{"compound": "Fe11Si5", "space_group": "Pm-3m, #221", "method": "MS-PBEl", "remark": "doubtful: it includes the strain energy of another functional's geometry", "E_f [eV atom⁻¹]": -0.33}
{"compound": "Ni2RhAl3", "space_group": "P3m1", "method": "MACE-MPA-0 (machine-learned potential)", "E_f [eV atom⁻¹]": -0.32}
{"compound": "In2Si5", "space_group": "R-3m", "method": "MS-PBEl", "remark": "doubtful: it includes the strain energy of another functional's geometry", "E_f [eV atom⁻¹]": 0.49}
{"compound": "Sc4SiGe3", "space_group": "Cm", "method": "SevenNet-l3i5 (machine-learned potential)", "E_f [eV atom⁻¹]": -0.82}